| compound | space group | system | functional | remark | result |
|---|---|---|---|---|---|
| wurtzite GaN with Er on 33.3% of the cation sites | - | stress-free, one quasi-random Ga32Er16N48 cell, uniform polarization reversal through the layered hexagonal structure | r2SCAN+rVV10 | not checked against measurements | barrier height for polarization switching 250.2 meV per formula unit; energy of the switched state referenced to the as-built state, dopants staying on the same sites 1.1 meV per formula unit; spontaneous polarization P_s (half the switched charge along c) 108.4 μC/cm² |
| oxidation by CH3COOOH in aqueous solution of the Si–Ge bond in SiGe under native oxide (modeled as a Si(OSiH₃)₃-GeH₃ cluster) | - | 3 more waters included explicitly, 1 mol dm⁻³ etchant, oxidation proceeds stepwise | ωB97M-V/SMD//B3LYP-D4 | this method missed its lab check; in ωB97M-V/SMD it lies below a neighboring minimum, so is no barrier from that side | activation free energy ΔG‡ from the isolated reactants to TS1 at 25 °C (H transfer with formation of the Si-O bond) 65.5 kJ mol⁻¹ |
| bare monoclinic HfO2(-111) | - | Al atom (bonded to 2 C and Cl, and to O of the surface) of intact adsorbed AlMe2Cl, coverage 0.76 per nm² | HSE06 ΔSCF on r2SCAN+rVV10 geometries | its lab check passed, but had no case like this; its calibration, in a metal, may not carry over | Al 2p3/2 XPS binding energy referred to the vacuum level of the surface before adsorption and calibrated to a single measured peak 78.41 eV |
| Mo(N(CH3)2)3N adsorbed on Mo/N-terminated β-Mo2N(001) | - | - | optB88-vdW//rev-vdW-DF2 | the same calculation in rev-vdW-DF2 missed its lab check | E_form using solid Mo and CH₄, NH₃ and H₂ gases as references 2.05 eV |
| amorphous InGaZnO4 | - | In atom (bonded to 4 O and 1 H; to 5 O without the defect; 2.00 Å from the defect) at an O vacancy holding one H (charge +1; as H on metal; the missing O was bonded to 2 In and 1 Zn; nearest metals In at 2.0 Å, In at 2.2 Å, Zn at 2.6 Å, Ga at 3.4 Å and Ga at 3.6 Å) | DFT (r2SCAN) | such values missed their lab check, which had only other elements; a learned potential made the glass; includes a lasting rearrangement of the glass | C_Q (e²qQ/h) of ¹¹⁵In -156 MHz; quadrupolar asymmetry 0.78 |
| gaseous bis(trimethylsilyl)tellurium (Te(SiMe3)2) | - | Si atom (bonded to 3 C and Te; one of 2 alike), free gas-phase molecule | RPBE ΔSCF on r2SCAN+rVV10 geometries | its lab check passed, but lacked some of these elements | Si 2p3/2 ionization potential (IP, relative to vacuum, aligned to one experimental line) 105.79 eV; Si 2p3/2 BE shift from Si with 4 bonded H neighbors in SiH₄ vapor -1.31 eV |
| the aqueous equilibrium [Fe(H2O)6]³⁺ + C3H3N2⁻ ⇌ [Fe(C3H4N2)(OH)(H2O)4]²⁺ + H2O | - | ligand, in any protonation state: pyrazole | LC-ωPBE-D3(BJ)/SMD//B3LYP-D4 with no outer waters | the same calculation in ωB97M-V/SMD missed its lab check; the method's mean absolute error on like measurements is 8.8 log units | log10 of the association constant at 25 °C 32.3 |
| aqueous conversion of [WO2Cl(OH)3]²⁻ (distorted octahedral, singlet) to [WO3Cl(OH)]²⁻ (trigonal bipyramidal, singlet) | - | reaction balanced with liquid water | ωB97M-V/SMD//B3LYP-D4 with no outer waters | not checked against measurements | standard ΔG at 25 °C 9.4 kJ mol⁻¹ |
| monoclinic Ga₂O₃ (β phase, C2/m) with a substitutional Sn density of 6.3×10²⁰/cm³ (1.67% of the Ga lattice sites) | - | r2SCAN cell dimensions of the dopant-free crystal, periodic neutral dopants on 6-coordinate sites with O ligands, local point group m, spin-orbit effects excluded | DFT (r2SCAN) | the same calculation in HSE06 missed its lab check | calculated E_g(doped) − E_g(undoped), taken between host-like band edges -0.044 eV |
| Si–O bond cleavage in Si(OH)₃-OH by H2O in the aqueous phase | - | 3 additional explicit water molecules, pure water, associative mechanism | r2SCAN-D4/SMD//B3LYP-D4 | this method missed its lab check | ΔG_RC relative to isolated reactants (T = 25 °C) 5.4 kJ mol⁻¹; ΔG(INT1, adduct) at 25 °C relative to separated reactants 53.6 kJ mol⁻¹; ΔG of the second intermediate vs. separated reactants (adduct, 25 °C) 80.0 kJ mol⁻¹; Gibbs free energy of the third intermediate (adduct) relative to the separated reactants at 25 °C 54.5 kJ mol⁻¹; relative Gibbs energy of TS4 (Si-O bond breaking, 25 °C, separated reactants set to zero) 56.6 kJ mol⁻¹; Gibbs free energy of the product complex relative to the separated reactants at 25 °C 4.7 kJ mol⁻¹ |
| amorphous SiO2 with 4.1 OH per nm² | - | reaction O-H* + MoCl5 → O-MoCl4* + HCl at a full inhibitor layer of ethanol (bound by EtOH + OH* → C2H5O* + H2O; 3.4 per nm²), less one molecule per cell,, 1.45 nm² cell | rev-vdW-DF2//r2SCAN+rVV10 | not checked against measurements; one patch of a glass that a learned potential made; the slab has a lower form | reaction energy from the separated reactants to the separated products -0.43 eV |
| gaseous YCl3(NH3) | - | name: amminetrichloroyttrium | ωB97M-V//ωB97X-D3(BJ) | not checked against measurements | vertical IE 11.01 eV; adiabatic ionisation potential (AIP) 10.04 eV; vertical electron affinity (VEA) 0.23 eV; EA (adiabatic) 0.50 eV; VDE (anion) 1.14 eV |
| non-crystalline In–Ga–Zn oxide with [In]:[Ga]:[Zn] = 2:2:1 | - | Ga atom (bonded to 4 O at 1.79 to 1.88 Å), defect-free quenched configuration #3 | HSE06 on r2SCAN geometries | such values missed their lab check; a learned potential made the glass | ⁷¹Ga C_Q -25.5 MHz |
| polar orthorhombic (Pca21) HfO2 with La on 3.12% of the cation sites, Sc on 3.12% of the cation sites and compensating vacancies on 1.56% of the O sites | - | stress-free, one quasi-random Hf30LaScO63 cell | hybrid DFT (HSE06) | - | mean static dielectric constant at fixed strain 21.4; ε_a at fixed strain (static, long axis) 19.2; static relative permittivity ε_r along the b axis at constant strain 22.3; clamped static relative permittivity along the polar axis c 22.7 |
| reaction Mo((CH3)3CN)(N(CH3)2)2* → Mo((CH3)3CN)(N(CH3)2)* + N(CH3)2* on Mo(321) | - | - | rev-vdW-DF2 | - | breaking Mo-N bond distance at the TS 3.02 Å; magnitude of the TS imaginary frequency with the slab atoms held fixed 27 1/cm; total net Bader charge of the adsorbed species in the TS geometry -1.40 e; ZPE difference between transition state and initial state -0.05 eV |
| zinc blende ZnO | - | stress-free | r2SCAN+rVV10 | - | crystal volume per cation-sublattice site 23.38 Å3 |
| slab model of the monoclinic ZrO₂ (110) surface (P21/c, free-standing, 8 cation layers) | - | double-sided NH₃ adsorption, 1 per side per 39 Å² cell | r2SCAN on r2SCAN+rVV10 geometries | not checked against measurements; sensitive to the arrangement of H | absolute vacuum-level difference between the two surfaces 0.00 eV |
| TaNiP | No. 62 | crystal structure from r2SCAN, cell edges b, a, c in order of increasing length | PBEsol + Boltzmann transport with a constant mean free path | not checked against measurements | three-axis-averaged transverse orbital Δρ/ρ(0) at Bℓ = 100 T nm (ℓ the mean free path) 6.7 %; three-axis-averaged transverse orbital Δρ/ρ(0) at Bℓ = 1000 T nm (ℓ the mean free path) 190 %; longitudinal Lorentz-force magnetoresistance Δρ/ρ_0 (three-axis mean, B × mean free path = 100 T nm) 3.7 %; longitudinal Lorentz-force magnetoresistance Δρ/ρ_0 (three-axis mean, B × mean free path = 1000 T nm) 45 % |
| gas-phase reaction InEt3 → InHEt2 + C2H4 | - | - | r2SCAN-D4//PBE0-D3(BJ) | not checked against measurements | enthalpy change of the reaction at 298 K 102.1 kJ mol⁻¹ |
| pristine Ru(0001) | - | (cyclopentadienyl)tris(dimethylamido)hafnium adsorbed, 1.01 nm² periodic slab model | r2SCAN+rVV10 | crowded by its periodic images | minimum interatomic distance between Hf of the adsorbed molecule and Ru of the substrate surface 3.00 Å; minimum interatomic distance between N of the adsorbed molecule and Ru of the substrate surface 2.19 Å; percentage elongation of the most stretched Hf-N bond of the adsorbate 7 %; total Bader charge of the adsorbed molecule -0.03 e |
| RuAl | Pm-3m | in uniaxial strain normal to (100), lateral lattice held | DFT (r2SCAN) | run without spin, though a magnetic state lies lower at the highest stress | lowest phonon frequency at 12% tensile strain (small-supercell wavevectors, translational modes excluded, negative if imaginary) 1.82 THz; lowest phonon frequency at 15% tensile strain (small-supercell wavevectors, translational modes excluded, negative if imaginary) 0.85 THz |
| non-crystalline In–Ga–Zn oxide with [In]:[Ga]:[Zn] = 10:1:1 | - | Zn atom (bonded to 4 O at 1.91 to 2.04 Å), defect-free quenched configuration #4 | HSE06 on r2SCAN geometries | such values missed their lab check; a learned potential made the glass; the sign means little, as η is near 1 | ⁶⁷Zn quadrupole coupling constant (C_Q) -17.4 MHz |
| FSG (SiOF) with 7 at.% F (modeled as Si₃₆F₈O₆₈) | - | reaction Si-F + HBr → Si-Br + HF of one molecule with one Si-F bond, at one 1.58 Å bond picked as typical, with the attacked Si bonded to F at 1.58, O at 1.60, O at 1.62 and O at 1.62 Å, and the leaving F to 1 Si, before the molecule comes | r2SCAN+rVV10 | the glass is a bond-switching model | Bader charge on the attacked Si atom 3.28 e; atoms-in-molecules (AIM) net charge of the leaving fluorine -0.84 e |
| β-Si3N4 | P63/m | Ta on Si's site, net spin 0 μB at charge -1 and 1 μB at charge -2 | HISS | the spin is unsure; such values missed their lab check | vertical emission energy for radiative capture of an electron by the defect in charge state -1 0.14 eV; vertical absorption energy for exciting an electron from the defect at charge -2 to the conduction band 1.76 eV; vertical PL energy, valence band hole captured by the defect at q = -2 4.86 eV; vertical hole photoionization energy of the defect in charge state -1 6.48 eV |